First-principles data

crystal; symmetry; functional; result
Li₄Tb₃TmSe₈; No. 166; r²SCAN; "energy above hull 1 meV/atom; density 5.86 g/cm³"
MnCr3Te8; R-3m; r2SCAN+rVV10; bulk modulus 34 GPa
CsLiYBr₅; No. 15; r2SCAN+rVV10 shifted to the HSE06 gap; "refractive index at long wavelengths 1.74; electronic permittivity 3.03; refractive index at 589 nm 1.77; birefringence at long wavelengths 0.022; birefringence at 589 nm 0.024; Abbe number 31"
ZnTiF₆; No. 148; r2SCAN shifted to the HSE06 gap; "refractive index at long wavelengths 1.56; electronic permittivity 2.45; refractive index at 589 nm 1.58; birefringence at long wavelengths 0.006; birefringence at 589 nm 0.006; Abbe number 48"